{"formula": "InY2Ge2", "sg": "P4/mbm", "xc": "r2SCAN, from the optical spectrum", "intraband plasma energy ħω_p [eV]": 3.62}
{"formula": "PdNb3", "sg": "Cmmm", "case": "wavelength: 555, thickness: 200", "xc": "PBEsol, from the optical spectrum", "intraband plasma energy ħω_p [eV]": 6.05}
{"formula": "Dy2Cr2C3", "sg": "C2/m", "xc": "r2SCAN, from the optical spectrum", "intraband plasma energy ħω_p [eV]": 2.17}
{"formula": "ScHf4N4", "sg": "I4/m", "xc": "r2SCAN, from the optical spectrum", "intraband plasma energy ħω_p [eV]": 4.25}
{"formula": "Sn2CuSb3", "sg": "R3m", "xc": "r2SCAN+rVV10, from the optical spectrum", "intraband plasma energy ħω_p [eV]": 7.72}
{"formula": "Cu10MgCa", "sg": "Pmmm", "xc": "r2SCAN, from the optical spectrum", "intraband plasma energy ħω_p [eV]": 5.95}
{"formula": "Bi4AsTe7", "sg": "P-3m1", "xc": "r2SCAN, from the optical spectrum", "intraband plasma energy ħω_p [eV]": 1.98}
{"formula": "SnNbTi2", "sg": "P42/mmc", "xc": "r2SCAN, from the optical spectrum", "intraband plasma energy ħω_p [eV]": 3.27}
{"formula": "SnRhHf", "sg": "P-62c", "xc": "r2SCAN, from the optical spectrum", "intraband plasma energy ħω_p [eV]": 1.89}
{"formula": "Cu3Zn", "sg": "P-6m2", "xc": "r2SCAN, from the optical spectrum", "intraband plasma energy ħω_p [eV]": 8.48}
{"formula": "La4SbTe2", "sg": "I-42d", "xc": "r2SCAN+rVV10, from the optical spectrum", "intraband plasma energy ħω_p [eV]": 1.61}
{"formula": "Bi3Y4Te", "sg": "R-3m", "xc": "r2SCAN, from the optical spectrum", "intraband plasma energy ħω_p [eV]": 3.14}
{"formula": "Co7Fe", "sg": "Im-3m", "xc": "r2SCAN, from the optical spectrum", "intraband plasma energy ħω_p [eV]": 8.07}
{"formula": "Ta3In2S6", "sg": "R32", "xc": "r2SCAN, from the optical spectrum", "intraband plasma energy ħω_p [eV]": 2.15}
{"formula": "SnDy4Te3", "sg": "I4/mmm", "xc": "r2SCAN+rVV10, from the optical spectrum", "intraband plasma energy ħω_p [eV]": 4.25}
{"formula": "La3Bi3O11", "sg": "Pn-3", "xc": "r2SCAN, from the optical spectrum", "intraband plasma energy ħω_p [eV]": 0.77}
{"formula": "NiTiP2", "sg": "P63/mmc", "xc": "r2SCAN, from the optical spectrum", "intraband plasma energy ħω_p [eV]": 4.00}
{"formula": "NiSm3Si2", "sg": "Pnma", "xc": "r2SCAN, from the optical spectrum", "intraband plasma energy ħω_p [eV]": 1.38}
{"formula": "Ni2Fe7", "sg": "P-3m1", "xc": "r2SCAN, from the optical spectrum", "intraband plasma energy ħω_p [eV]": 6.54}
{"formula": "Bi3Sr7O2", "sg": "I4/mmm", "xc": "r2SCAN, from the optical spectrum", "intraband plasma energy ħω_p [eV]": 1.94}
{"formula": "Al4Ag3", "sg": "R-3m", "xc": "r2SCAN+D4, from the optical spectrum", "intraband plasma energy ħω_p [eV]": 7.23}
{"formula": "TaBaO3", "sg": "Pm-3m", "xc": "r2SCAN, from the optical spectrum", "intraband plasma energy ħω_p [eV]": 4.84}
{"formula": "Ga3Pd5La2", "sg": "P-4m2", "xc": "r2SCAN, from the optical spectrum", "intraband plasma energy ħω_p [eV]": 3.70}
{"formula": "GaY3O", "sg": "Cmcm", "xc": "r2SCAN, from the optical spectrum", "intraband plasma energy ħω_p [eV]": 2.81}
{"formula": "Sc2HCl2", "sg": "P-3m1", "xc": "r2SCAN, from the optical spectrum", "intraband plasma energy ħω_p [eV]": 2.10}
{"formula": "LaCuSi", "sg": "P63/mmc", "case": "wavelength: 633, thickness: 10", "xc": "PBEsol, from the optical spectrum", "intraband plasma energy ħω_p [eV]": 2.50}
{"formula": "LuCo3Be2", "sg": "P6/mmm", "case": "wavelength: 633, thickness: 10", "xc": "PBEsol, from the optical spectrum", "intraband plasma energy ħω_p [eV]": 4.42}
{"formula": "Ni3Hf2", "sg": "I4/mmm", "xc": "r2SCAN+rVV10, from the optical spectrum", "intraband plasma energy ħω_p [eV]": 3.93}
{"formula": "Ca3N", "sg": "P63/mcm", "case": "wavelength: 1064, thickness: 10", "xc": "PBEsol, from the optical spectrum", "intraband plasma energy ħω_p [eV]": 3.23}
{"formula": "Pd5Se2", "sg": "C2/c", "xc": "r2SCAN, from the optical spectrum", "intraband plasma energy ħω_p [eV]": 2.70}
{"formula": "Pb2HgSb2", "sg": "R-3m", "xc": "r2SCAN+rVV10, from the optical spectrum", "intraband plasma energy ħω_p [eV]": 8.05}
{"formula": "Os2ThSi2", "sg": "I4/mmm", "xc": "r2SCAN, from the optical spectrum", "intraband plasma energy ħω_p [eV]": 4.34}